First-principles data

Ni3Sb4 [C2/m] / MVS / density of states within about 0.2 eV of the Fermi level: 0.479 states/eV per atom
Ta2Nb2TiN5 [P-6m2] / r2SCAN / density of states within about 0.2 eV of the Fermi level: 0.295 states/eV per atom
Ba2In7Sn [P-4m2], -1% uniaxial strain along [110] / r2SCAN (remark: doubtful) / density of states within about 0.2 eV of the Fermi level: 0.257 states/eV per atom
Nb2GeSe2 [R-3m], -3.6% uniaxial strain along [1-100] / r²SCAN+D3(BJ) (remark: doubtful: the average over energy may be far from the value at the Fermi level itself, and can even change the other way) / density of states within about 0.2 eV of the Fermi level: 0.496 states/eV per atom